Calculated properties

Calculations on the gas-phase ion-pair formation e⁻ + AlH(SiMe3) → AlH⁻ + SiMe3⁺ + e⁻ with PBE0-D3(BJ)//ωB97X-D3(BJ) (remark: not checked against measurements) yield a thermochemical onset at 0 K of 7.55 eV. Calculations on NbI4⁺ formation from gas-phase NbI5 (e⁻ + NbI5 → NbI4⁺ + I + 2e⁻) with B2GP-PLYP-D3(BJ)//ωB97X-D3(BJ) (remark: not checked against measurements) yield a thermochemical onset at 0 K of 8.50 eV. Calculations on the gas-phase dissociative ionization e⁻ + Mo(NtBu)2H2 → Mo(NtBu)2H + H⁺ + 2 e⁻ with PBE0-D3(BJ)//ωB97X-D3(BJ) (remark: not checked against measurements) yield a thermochemical onset at 0 K of 16.60 eV. With r²SCAN-D4//ωB97X-D3(BJ), we obtain for the electron-attachment-induced fragmentation of vapor-phase AlH(SiH3) into Al(SiH3)⁻ and neutral H (remark: not checked against measurements) a thermochemical onset at 0 K of 1.48 eV. Calculations on the gas-phase EI fragmentation pathway SbI3 + e⁻ → SbI2 + I⁺ + 2e⁻ with B2GP-PLYP-D3(BJ)//ωB97X-D3(BJ) (remark: not checked against measurements) yield a thermochemical onset at 0 K of 12.35 eV. With B2GP-PLYP-D3(BJ)//ωB97X-D3(BJ), we obtain for the gas-phase dissociative ionization e⁻ + GeH3(OMe) → GeH3⁺ + OCH3 + 2 e⁻ (remark: not checked against measurements) a thermochemical onset at 0 K of 11.65 eV. With ωB97M-V//ωB97X-D3(BJ), we obtain for the gas-phase dissociative ionization e⁻ + BF2Br → BF2 + Br⁺ + 2 e⁻ (remark: not checked against measurements) a thermochemical onset at 0 K of 16.12 eV. With PBE0-D3(BJ)//ωB97X-D3(BJ), we obtain for the gas-phase dissociative ionization e⁻ + AcOEt → OAc + C2H5⁺ + 2 e⁻ (parent molecule: ethyl acetate) a thermochemical onset at 0 K of 11.72 eV. Calculations on the gas-phase EI fragmentation pathway CH3F + e⁻ → CH2F + H⁺ + 2e⁻ with B2GP-PLYP-D3(BJ)//ωB97X-D3(BJ) (remark: this method's mean absolute error is over its lab check's limit) yield a thermochemical onset at 0 K of 17.77 eV. With r²SCAN-D4//ωB97X-D3(BJ), we obtain for the gas-phase ion-pair formation e⁻ + SiMe3(iBu) → SiMe3⁻ + iBu⁺ (rearranged) + e⁻ (remark: not checked against measurements) a thermochemical onset at 0 K of 9.22 eV. With r²SCAN-D4//ωB97X-D3(BJ), we obtain for the gas-phase dissociative electron attachment e⁻ + Ir(MeCp)(CO) → Ir(CO) + MeCp⁻ (remark: not checked against measurements; a ground state's spin is unsure) a thermochemical onset at 0 K of 1.71 eV. With B2GP-PLYP-D3(BJ)//ωB97X-D3(BJ), we obtain for the gas-phase EI fragmentation pathway WF(NH2) + e⁻ → W(NH2) + F⁺ + 2e⁻ (remark: not checked against measurements; a ground state's spin is unsure) a thermochemical onset at 0 K of 23.50 eV.